Compound & Case & Theory & Remark & Log10 of the uptake rate on Cu(110) over that on SiOCH (250 °C) & Log10 of the uptake rate on Cu(110) over that on SiOCH (350 °C) \\
\hline
clean Cu(110) vs. SiOCH modelled as methylated a-SiO$_{2}$ with 2.8 Si-CH$_{3}$/nm² and 1.4 OH/nm² & initial uptake of bis(ethylcyclopentadienyl)ruthenium with no inhibitor, precursor pressure at the surface 10 Pa & transition-state theory on optB88-vdW//r2SCAN+rVV10 (no better than guessing on published processes) & r2SCAN+rVV10 missed its lab check on sticking probabilities; first steps on ideal surfaces, not a film's selectivity; one patch of a glass that a learned potential made; the slab may have a lower form; this approach missed its lab check on selectivity; uptake on Cu(110) may be too high; uptake on SiOCH may be too high & 11.8 & 9.2 \\